* Q³ α-cristobalite SiO2(101) surface (4.9 SiOH nm⁻²), band of the O-H stretch of weakly hydrogen-bonded OH bonded to Si (the lower in wavenumber of 2 such; 2 modes per cell) at the reacting site before the step O-H* + HfI4 → O-HfI3* + HI, in-plane cell area of 1.6 nm²: HSE06-D3(BJ) (remark: not checked against measurements) per-cell infrared absorption intensity for light polarized normal to the surface 46 km/mol
* otherwise H-covered Si(001)-2×1, band of the antisymmetric Ge-H stretch of GeH3 bonded to Ge (2 modes per cell) at the reacting site after the step Ge2H6(g) → Ge2H5* + H* (at the two atoms of one dimer (bare Si and bare Si)), 2.4 nm² cell: PBEsol (remark: not checked against measurements; the product may have lower forms) per-cell infrared absorption intensity for light polarized normal to the surface 77 km/mol
* (0001) surface of β-Si3N4 bearing 6.0 NH2 and 6.0 NH per square nanometer, band of the N-H stretch of hydrogen-bonded NH2 bonded to Hf and Si (the lower in wavenumber of 2 such; one mode per cell) at the reacting site after the step N-HfCl3* + NH3 → N-HfCl2(NH2)* + HCl (earlier: HfCl4 binds at N-H and loses Cl as HCl), in-plane cell area of 1.5 nm²: PBEsol (remark: not checked against measurements; the product may have lower forms; rough, from few k-points) infrared intensity per cell, sum of the two in-plane polarizations 450 km/mol
* Mo(110) with no preadsorbed species, band of the C-H stretch of CH3 bonded to In and Mo (the lower in wavenumber of 2 such; one mode per cell) at the reacting site after the step InMe3 → InMe2* + Me*, in-plane cell area of 1.1 nm²: PBEsol (remark: not checked against measurements; the product may have lower forms) per-cell infrared absorption intensity for light polarized normal to the surface 1.8 km/mol